[r²SCAN+rVV10] amorphous HfO2 with 6.7 OH per nm², reaction O-H* + HfCpCl3 → O-HfCl3* + CpH (HfCpCl3 = trichloro(cyclopentadienyl)hafnium) at a full inhibitor layer of acetic acid (bound by AcOH + OH* → C2H3O2* + H2O; 6.7 per nm²), less one molecule per cell,, 1.19 nm² cell (remark: a surface atom is drawn up, over an unknown barrier; an unconfirmed saddle; one patch of a glass that a learned potential made): H–C distance of the forming or breaking bond in the activated complex = 1.45 angstrom, Hf–O distance of the forming or breaking bond in the activated complex = 2.03 angstrom, O–H distance of the forming or breaking bond in the activated complex = 1.21 angstrom, shortest of 5 reacting Hf–C distances in the TS geometry = 3.44 angstrom, rTS(Hf–C), longest of 5 reacting contacts = 4.06 angstrom
[r²SCAN+rVV10] amorphous SiO2 surface with an OH density of 4.1 nm⁻², reaction O-H* + Ru(tmm)(CO)3 → O-Ru(CO)3(tmm·H)* (Ru(tmm)(CO)3 = tricarbonyl(trimethylenemethane)ruthenium) at a full inhibitor layer of benzoic acid (bound by PhCOOH + OH* → C7H5O2* + H2O; 3.4 per nm²), less one molecule per cell,, 1.45 nm² surface unit cell (remark: one patch of a glass that a learned potential made; the slab has a lower form): H–C distance of the forming or breaking bond in the activated complex = 1.23 angstrom, Ru–O distance of the forming or breaking bond in the activated complex = 3.09 angstrom, O–H distance of the forming or breaking bond in the activated complex = 1.62 angstrom, Ru–C distance of the forming or breaking bond in the activated complex = 2.44 angstrom
[r²SCAN+rVV10] bare (0001) face of ruthenium, reaction [C8H18O3P]H* + Ru(EtCp)2 → [C8H18O3P]Ru(EtCp)* + EtCpH (Ru(EtCp)2 = bis(ethylcyclopentadienyl)ruthenium) at a full inhibitor layer of octylphosphonic acid (bound by OctPO3H2 → PC8H18O3* + ½ H2; 5.7 per nm²), less one molecule per cell,, 1.57 nm² surface unit cell (remark: an inhibitor lifts off the surface, over an unknown barrier; an unconfirmed saddle; the reference layer relaxed to a lower form): H–C distance of the forming or breaking bond in the activated complex = 1.41 angstrom, Ru–O distance of the forming or breaking bond in the activated complex = 2.21 angstrom, O–H distance of the forming or breaking bond in the activated complex = 1.18 angstrom, shortest of 5 reacting Ru–C distances in the TS geometry = 2.26 angstrom, rTS(Ru–C), longest of 5 reacting contacts = 3.12 angstrom
[r²SCAN+rVV10] amorphous RuO2 film on Ru(0001) bearing 3.8 OH/nm² (model of the native oxide on Ru), reaction O-H* + Ru(EtCp)2 → O-Ru(EtCp)* + EtCpH (Ru(EtCp)2 = bis(ethylcyclopentadienyl)ruthenium) at a full inhibitor layer of bis(dimethylamino)dimethylsilane (bound by SiMe2(NMe2)2 + H* → SiC4H12N* + C2H7N; 1.9 per nm²), less one molecule per cell,, 1.57 nm² surface unit cell (remark: one patch of a glass that a learned potential made): H–C distance of the forming or breaking bond in the activated complex = 1.33 angstrom, Ru–O distance of the forming or breaking bond in the activated complex = 2.01 angstrom, O–H distance of the forming or breaking bond in the activated complex = 1.24 angstrom, shortest of 5 reacting Ru–C distances in the TS geometry = 2.29 angstrom, rTS(Ru–C), longest of 5 reacting contacts = 3.62 angstrom
[r²SCAN+rVV10] bare (111) face of copper, reaction [C2H4S2]H* + Ru(EtCp)2 → [C2H4S2]Ru(EtCp)* + EtCpH (Ru(EtCp)2 = bis(ethylcyclopentadienyl)ruthenium) at a full inhibitor layer of 1,2-ethanedithiol (bound by ethanedithiol → C2H5S2* + ½ H2; 6.1 per nm²), less one molecule per cell,, 1.48 nm² surface unit cell (remark: an unconfirmed saddle; the reference layer relaxed to a lower form): H–C distance of the forming or breaking bond in the activated complex = 4.27 angstrom, Ru–S distance of the forming or breaking bond in the activated complex = 2.62 angstrom, S–H distance of the forming or breaking bond in the activated complex = 1.35 angstrom, shortest of 5 reacting Ru–C distances in the TS geometry = 2.14 angstrom, rTS(Ru–C), longest of 5 reacting contacts = 2.87 angstrom
[r²SCAN+rVV10] amorphous Si3N4, surface groups: 4.3 NH2/nm² + 4.3 NH/nm², reaction N-H* + Ru(tmm)(CO)3 → N-Ru(CO)3(tmm·H)* (Ru(tmm)(CO)3 = tricarbonyl(trimethylenemethane)ruthenium) at a full inhibitor layer of pinacolborane (bound by HBpin + H* → BC6H12O2* + H2; 1.7 per nm²), less one molecule per cell,, 1.16 nm² surface unit cell (remark: one patch of a glass that a learned potential made; the slab has a lower form): H–C distance of the forming or breaking bond in the activated complex = 2.22 angstrom, Ru–N distance of the forming or breaking bond in the activated complex = 2.99 angstrom, N–H distance of the forming or breaking bond in the activated complex = 1.01 angstrom, Ru–C distance of the forming or breaking bond in the activated complex = 3.10 angstrom
[r²SCAN+rVV10] amorphous WO3 with 4.1 OH per nm² (a model of tungsten's native oxide), reaction O-H* + Ru(tmm)(CO)3 → O-Ru(CO)3(tmm·H)* (Ru(tmm)(CO)3 = tricarbonyl(trimethylenemethane)ruthenium) at a full inhibitor layer of 3-hexyne (bound by hexyne + H* → C6H11*; 2.7 per nm²), less one molecule per cell,, 1.46 nm² cell (remark: one patch of a glass that a learned potential made): H–C distance of the forming or breaking bond in the activated complex = 1.32 angstrom, Ru–O distance of the forming or breaking bond in the activated complex = 3.40 angstrom, O–H distance of the forming or breaking bond in the activated complex = 1.40 angstrom, Ru–C distance of the forming or breaking bond in the activated complex = 2.37 angstrom
[r²SCAN+rVV10] amorphous Al2O3 surface with an OH density of 7.2 nm⁻², reaction O-H* + InMe3 → O-InMe2* + CH4 (InMe3 = trimethylindium) at a full inhibitor layer of (dimethylamino)trimethylsilane (bound by SiMe3(NMe2) + H* → SiC3H9* + C2H7N; 2.7 per nm²), less one molecule per cell,, 1.11 nm² surface unit cell (remark: one patch of a glass that a learned potential made; the slab has a lower form): H–C distance of the forming or breaking bond in the activated complex = 1.44 angstrom, smaller reactive In-O separation at the transition state = 2.20 angstrom, longer forming-or-breaking In-O distance at the TS = 3.32 angstrom, O–H distance of the forming or breaking bond in the activated complex = 1.25 angstrom, In–C distance of the forming or breaking bond in the activated complex = 2.33 angstrom